Computed values

* aqueous conversion of [Ni(NO3)(OH)(H2O)4] (octahedral, triplet, ligand bound by 1 O) to [Ni(NO3)(OH)(H2O)3] (square pyramidal, triplet, ligand bound by 1 O), balanced by liquid water; ligand, in any protonation state: nitrate: r2SCAN-D4/SMD//B3LYP-D4 with no outer waters (remark: not checked against measurements) standard Gibbs energy change at 25 °C 14.2 kJ mol⁻¹
* Ge + Ru system (two neutral atoms in free space), lowest state found, impact parameter b = 0, vs. Ecm: scalar-relativistic ωB97M-V (remark: not checked against measurements) distance of closest approach r0 at E = 1 eV 1.731 Å, distance of closest approach r0 at E = 3 eV 1.666 Å, distance of closest approach r0 at E = 10 eV 1.525 Å, distance of closest approach r0 at E = 30 eV 1.336 Å, distance of closest approach r0 at E = 100 eV 1.092 Å, distance of closest approach r0 at E = 300 eV 0.853 Å